Simulation summary

- ferroelectric orthorhombic HfO2, La_Hf center, charge +1, spin 1, about C1 symmetry, nucleus: Hf with 7 O at 2.02 to 2.30 Å, 5.13 Å from the atom with the most spin, mean of 2 alike: r²SCAN on HSE06 geometries (remark: a lower, rearranged state exists; the defect's images may have set the spin's place; the electron may be partly the host's own) local spin population from Voronoi analysis -0.011 electrons